compound, space group, system, method, theoretical direct band gap [eV]
Pb5 S3 Se1 Te1, "Imm2, no. 44", "(100) facet, thickness t = 4.3 Å", PBEsol, 1.036